First-principles data

| Crystal | Space group | Theory | Remark | Maximum zone-center phonon frequency (no LO-TO splitting) [cm⁻¹] |
|---|---|---|---|---|
| Ba2ZnSn | Fm-3m | MACE-MPA-0+D3(BJ) (machine-learned potential) | without LO-TO splitting | 94 |
| Ir5Ti6W | Cmmm | DFT (PBEsol) | without LO-TO splitting | 318 |
| BiO2Zr2 | I4/mmm | SevenNet-l3i5 (machine-learned potential) | without LO-TO splitting | 414 |
| N3Sc2Y | P2_1/m | DFT (PBEsol) | without LO-TO splitting | 621 |
| Ga2Pt2Zn | P4/mbm | PET-OMat-S (machine-learned potential) | without LO-TO splitting | 220 |
| Sb2S2Te | R3m | rVV10 | without LO-TO splitting | 234 |
| Co3FeNi3 | P6_3/m | DFT (PBEsol) | without LO-TO splitting | 308 |
| CdMg2Se4Zn | P3m1 | PET-OMAD-S (machine-learned potential) | without LO-TO splitting | 303 |
| Ca6Mg2O | Fm-3m | MACE-MPA-0 (machine-learned potential) | without LO-TO splitting | 239 |
| NiRh4 | R-3m | MACE-MPA-0 (machine-learned potential) | without LO-TO splitting | 246 |
| BaBiPdSb | Cmcm | DFT (PBEsol) | without LO-TO splitting | 181 |
| ScSnZn | Pnma | PET-MAD-S 1.6 (machine-learned potential) | without LO-TO splitting | 219 |
| Ti3Nb3GeSi2 | P-62m | DFT (PBEsol) | without LO-TO splitting | 420 |
| SrZnIn2Sn | I4mm | DFT (PBEsol) | without LO-TO splitting | 198 |
| Br6CdCsSc | P312 | PET-MAD-S 1.6 (machine-learned potential) | without LO-TO splitting | 254 |
| AgGaPd2 | P4/mmm | PET-OMat-S (machine-learned potential) | without LO-TO splitting | 204 |
| MgRuIrGe | F-43m | DFT (PBEsol) | without LO-TO splitting | 352 |
| Ge2Hf2Pt | C2/m | DFT (PBEsol) | without LO-TO splitting | 263 |
| CoSb2Y | P4/nmm | DFT (PBEsol) | without LO-TO splitting | 232 |
| CaO2Y2 | I4/mmm | DFT (PBEsol) | without LO-TO splitting | 517 |
| BaBiY | I4/mmm | PET-OMAD-S (machine-learned potential) | without LO-TO splitting | 148 |
| Co6CuTi5 | Immm | EAM (force field) | doubtful: it relaxed to a cell whose proportions differ from the given one's by over 8%; without LO-TO splitting | 312 |
| Na2O4RbSb | I-42m | MACE-MPA-0 (machine-learned potential) | without LO-TO splitting | 701 |
| AuCu4 | Immm | PET-OMat-S (machine-learned potential) | without LO-TO splitting | 221 |
| CaLaSe2 | I4_1/amd | PET-OMAD-S (machine-learned potential) | without LO-TO splitting | 190 |
| Al2Ru3Ti | P4/mmm | SevenNet-l3i5 (machine-learned potential) | without LO-TO splitting | 375 |
| MoMn2Al | P4/mmm | DFT (PBEsol) | without LO-TO splitting | 369 |
| Ru5Sc4W | P4/mmm | SevenNet-l3i5 (machine-learned potential) | without LO-TO splitting | 258 |
| Al2As5BIn2 | R3m | DFT (PBEsol) | without LO-TO splitting | 615 |
| FeNb5 | Cmmm | MEAM (force field) | without LO-TO splitting | 205 |
| Ni6W7 | R-3m | DFT (PBEsol) | without LO-TO splitting | 391 |
| Ga6HfTi5 | Immm | DFT (PBEsol) | without LO-TO splitting | 280 |